PET-MAD-S 1.6 (machine-learned potential) gives Cd2SSe (P63mc, no. 186) a minimum optical phonon frequency ω_min at the Γ point (imaginary modes negative) of 27.15 1/cm.